Simulation summary

AcThPSe3 (P2_1/m) was studied in r2SCAN+rVV10, where its formation energy equals -1.91 eV/atom. actinium manganese iron oxide (Ac2MnFeO6) (P-1) was studied in HSE06, where its largest atomic moment equals 3.96 μB, its magnetisation equals 0.00 T and its lead of parallel spins over the best other order equals -245 meV per magnetic atom.